Simulation summary

compound, symmetry, system, method, remark, result
"SnO2:Ge (P42/mnm, 3.12% of Sn sites, [Ge] = 8.6×10²⁰ cm⁻³)", -, "periodically doped with neutral impurities, r2SCAN cell parameters from before doping, excluding SOC", LAK on r²SCAN geometries, not checked against measurements, "conduction band velocity normalized to the undoped band's at the level one electron per dopant would reach (corrected for the dopant array's band folding) 1; spectral weight of the unfolded conduction band at the level corresponding to one electron per dopant 99 %; Ge contribution to the conduction band at the energy reached by filling it with one electron per dopant 2.1 %; site-projected conduction-band weight (replaced atom, before doping, at the level reached with one electron per dopant) 1.8 %"
Σ11 (441)/(-2-25)[1-10] asymmetric tilt grain boundary in bcc Ta, -, -, DFT (r2SCAN), may depend on the cell's size, nearest-neighbor Ta-Ta distance (shortest) 2.63 Å
the gas-phase dissociative ionization e⁻ + SbHBr2 → SbBr2⁺ + H + 2 e⁻, -, -, r²SCAN-D4//ωB97X-D3(BJ), not checked against measurements, thermodynamic threshold energy at 0 K 10.58 eV
gas-phase reaction AsH2Cl → AsH + HCl, -, -, transition-state theory on PBE0-D3(BJ), not checked against measurements; the products need a change of spin, log10 of the high-pressure-limit rate constant in s⁻¹ at 200 °C -10.8; log10 of the high-pressure-limit rate constant in s⁻¹ at 300 °C -6.5; log10 of the high-pressure-limit rate constant in s⁻¹ at 400 °C -3.4
monoclinic HfO2, "P21/c, No. 14", "Hf-site Cr (CrHf), charge +2, spin 1, about C1 symmetry, nucleus: Hf with 7 O at 2.03 to 2.24 Å, 3.08 Å from the atom with the most spin", r²SCAN on HSE06 geometries, "hardly checked against measurements for such a metal; a lower, rearranged state exists; the isotropic part lacks core polarization", Hf-177 isotropic HFCC 19.2 MHz; ¹⁷⁷Hf dipolar HFC A_dip (A∥ = A_iso + 2A_dip) 1.06 MHz
an adatom of Pt on free-standing monolayer 2H-MoSe2, -, -, hybrid DFT (HSE06), the defect holds the carrier little better than the perfect sheet does; such values missed their lab check, (0/−1) thermodynamic transition level above the valence band edge 2.15 eV; (0/−1) thermodynamic transition level below the conduction band edge -0.18 eV; ε(0/-1) vs. vacuum -3.57 eV
gaseous Al((CH3)3CNH)Cl2, -, -, ωB97X-D3(BJ), -, electric dipole moment 2.88 D
non-polar orthorhombic (Pbcn) HfO2 with Sn on 18.8% of the cation sites, -, "stress-free, one quasi-random Hf26Sn6O64 cell", HSE06 on r²SCAN+rVV10 geometries, not checked against measurements, "ΔE_HOMO relative to the polar Pca2_1 phase, aligned at the anions -0.36 eV; conduction band edge relative to that of the polar Pca21 phase, with levels aligned at the anions 0.23 eV"
gas-phase dissociative electron attachment e⁻ + Zr(NMe2)2(OH) → Zr(NMe2)(OH)⁻ + NMe2, -, -, ωB97M-V//ωB97X-D3(BJ), not checked against measurements, thermodynamic threshold energy at 0 K 3.44 eV
solid Ga2(tBu)4(C2H4N)2 (C2H4N has SMILES [CH-]=NC), -, "molecular crystal, space group P21/c, Z = 2 in the primitive cell", rev-vdW-DF2, -, ρ_calc 1.260 g cm⁻³; cell edge length parallel to the unique axis 12.257 Å
Rh, "Fm-3m, No. 225", "substrate-free layer, 1.14 nm thick, parallel to the (100) plane, 6 atomic planes, ordered array of 6.9 F adatoms per nm² on the upper surface, at 300 K, current flow in the [001] direction", RPBE on rescaled r²SCAN geometries, not checked against measurements, conductance per unit width in the ballistic limit 20.6 G₀/nm; ballistic conductance per unit cross-sectional area 1.38 ×10¹⁵ S/m²; ballistic conductance per unit area normalised by its bulk value 0.593; conductivity normalised by its bulk value at the same constant τ 0.374; ballistic conductance ratio G/G_clean (same crystallographic direction) 0.750
a-InZnO (In:Zn = 5:1), -, "O atom (bonded to 4 In; 2.66 Å from the defect) at interstitial H (charge -1; as a hydroxyl; nearest metals In at 2.5 Å, In at 2.6 Å, In at 2.6 Å, In at 2.7 Å and In at 3.0 Å)", HSE06 on r²SCAN geometries, "such values missed their lab check; a learned potential made the glass; it may ionize in a larger cell; metals trap two of the electrons, and in HSE06 such forms are almost never as stable as charge +1; includes a lasting rearrangement of the glass", ¹⁷O quadrupolar coupling constant C_Q -2.62 MHz
4H-SiC, P63mc, "Be on C's site, on the 2a site with 4 Si neighbours at a mean 1.89 Å", DD-RSH-CAM, -, full width at half maximum of the emission band at 300 K for hole capture at charge -1 0.44 eV
CuAu-ordered GaAlAs2, P-4m2, "interstitial Ru, an ordered alloy", r²SCAN with HSE06 band edges, a lower state may be missing; less sure for a partly filled d or f shell, (+2/+1) thermodynamic transition level above the valence band edge 0.45 eV; (+2/+1) thermodynamic transition level below the conduction band edge 1.40 eV; (+1/0) thermodynamic transition level above the valence band edge 0.78 eV; (+1/0) thermodynamic transition level below the conduction band edge 1.07 eV
gaseous TiCl4, -, "N2 bath gas at 100 Pa, reactant at 10 Pa", ωB97M-V//PBE0-D3(BJ), not checked against measurements, log10 of the equilibrium share of formula units existing as monomer at 100 °C 0.0; log10 of the equilibrium share of formula units existing as monomer at 200 °C 0.0; log10 of the equilibrium share of formula units existing as monomer at 300 °C 0.0; log10 of the equilibrium share of formula units existing as monomer at 400 °C 0.0
"Ni-site Al at a CsCl-type NiAl asymmetrical GB (Σ75, (3 -4 0)/(2 -11 10), 52.2°)", -, "1.63 antisites per square nanometer, most stable of the structures examined", DFT-PBEsol, not checked against measurements; a lower structure may exist, mean segregation energy E_seg per antisite atom referenced to a substitutional site in bulk NiAl (negative = favorable) -1.65 eV